According to r²SCAN-L, intermetallic La3Y2 (R-3m, rhombohedral) has a density of states N(E) averaged over approximately E_F ± 0.2 eV of 1.505 states/eV per atom. At the LDA level, the (10-10) facet of Cs2BiF6 (cesium bismuth fluoride) (P-3m1, trigonal) (5.6 Å slab) shows a work function φ of 5.19 eV. According to PBEsol+DMFT, intermetallic Co2AgCu2 (R-3m, rhombohedral) has a largest lasting magnetic moment of any d shell in the paramagnetic regime of 1.077 μB and a maximum instantaneous local moment of a d shell of 1.701 μB. At the r²SCAN level, an intermetallic ZrNiAuAl(10-10) slab (P-3m1, trigonal) (11.0 Å slab) shows a density of states N(E) averaged over approximately E_F ± 0.2 eV of 0.599 states/eV per atom. At the r²SCAN level, an intermetallic MoNi2Zn(110) slab (P4/mmm, tetragonal) (5.6 Å slab) shows a γ_surf of 2.47 J/m². According to r²SCAN, Bi substituting for Te in RbScTe2 (R-3m) (1 in 14) (remark: doubtful: the k-mesh, or the interpolation on it, may be too coarse) has a ⟨d_NN⟩ (dopant site, 3-fold coordination) of 2.994 Å. At the EAM (force field) level, an intermetallic Co3PtNi2(11-20) slab (P3m1, trigonal) (3.8 Å slab) shows a γ_surf of 2.36 J/m². According to r²SCAN, a MnP-type ZrTe(110) slab (6.7 Å slab) (remark: doubtful: the cells may differ in a second way, such as a distortion that only some of them made, so their differences needn't come from the stated change) has a γ_surf of 1.01 J/m². According to r²SCAN+rVV10, the (101) surface of Sc5IrZn4 (P4/mmm) (12.8 Å film) has a γ_surf of 1.86 J/m². At the r²SCAN+D3(BJ)-ATM level, the (111) facet of Rb2PdF6 (rubidium palladium fluoride) (Fm-3m, cubic) (4.9 Å slab) shows a γ_surf of 0.18 J/m². According to r²SCAN, a neutral Zn-on-In antisite (site 2 of 3) in Ba2Zn3In4Sn (P-4m2) (30-atom cell, from the pure elements) has a ΔE_f of 0.59 eV. At the GGA-PBEsol level, a thin (100)-oriented layer of intermetallic Mg2ScSn3 (~9 Å slab cut parallel to the {110} planes of the tetragonal parent structure) shows a computed bandgap energy of 0.00 eV. At the r²SCAN+rVV10 level, Pd2NiTe2 (palladium nickel telluride) (Ibam, orthorhombic) shows a computed bandgap energy of 0.00 eV. At the PET-OMat-S+D3(BJ) (machine-learned potential) level, InGa3Al6As6Sb4 (C2) shows a polycrystalline longitudinal elastic wave velocity v_l of 4.734 km/s, a polycrystalline shear wave velocity of 2.630 km/s and a Debye temperature from elastic constants of 295.0 K. According to GGA-PBEsol, Sn4Ge6S2Te5Se3 (Pm, monoclinic) has an optical reflectance for 589 nm light of 71.03 %, a n at 589 nm of 4.200, an imaginary refractive index (589 nm) of 5.563, a n at 193 nm of 1.104 and an imaginary refractive index (193 nm) of 2.103. At the HISS+SOC level, a Sr2Ti2AsSbOF2(100) slab (I4mm, tetragonal) (6.1 Å slab) shows a computed bandgap energy of 0.00 eV. According to r²SCAN+D3(BJ), an intermetallic MgTiZn2(110) slab (Fm-3m, cubic) (8.9 Å slab) (remark: doubtful) has a density of states N(E) averaged over approximately E_F ± 0.2 eV of 0.688 states/eV per atom. At the HSE level, a RbAuSeS2(100) slab (C2/c, monoclinic) (12.1 Å slab) shows a VBM depth below vacuum of 5.55 eV. At the GGA-PBEsol level, an intermetallic MgZn2Al2(100) slab (I4/mmm, tetragonal) (7.7 Å slab) (remark: doubtful) shows a density of states N(E) averaged over approximately E_F ± 0.2 eV of 0.442 states/eV per atom. According to r²SCAN, intermetallic SrScPt2Zn (I-4m2, tetragonal) has a density of states N(E) averaged over approximately E_F ± 0.4 eV of 0.522 states/eV per atom. According to PET-MAD-S 1.6 (machine-learned potential), RuPdZnGa (F-43m) (remark: without LO-TO splitting) has a highest optical phonon frequency at Γ of 214 cm^-1. According to LDA, an intermetallic ScPdGa(001) slab (Pnma, orthorhombic) (11.2 Å slab) has a density of states N(E) averaged over approximately E_F ± 0.2 eV of 0.837 states/eV per atom. According to r²SCAN+SOC, a rock-salt SrPo(001) slab (6.8 Å slab) has an E_vac − E_CBM of 2.37 eV. According to HSE, the (101) surface of Nb5Ir4Pd (P4/mmm) (8.4 Å film) has a work function φ of 4.00 eV.